[LAK on r2SCAN geometries] amorphous InGaZnO4 generated with a cooling rate of 270 K/ps, In atom (with a share of the trapped electrons; neighbours O at 2.22, 2.24 and 2.36 Å; nearest metal Ga at 3.05 Å; 2.69 Å from the defect) at interstitial H (charge -1; as a hydroxyl; nearest metals Zn at 2.5 Å, In at 2.5 Å, In at 2.7 Å, Zn at 2.7 Å and Zn at 2.8 Å) (remark: such values missed their lab check, which had only other elements; a learned potential made the glass; the structure isn't a minimum in HSE06; it may ionize in a larger cell; metals trap two of the electrons, and in HSE06 such forms are almost never as stable as charge +1; includes a lasting rearrangement of the glass): ¹¹⁵In quadrupole coupling C_Q (eQV_zz/h) = -283 MHz, ηQ = 0.40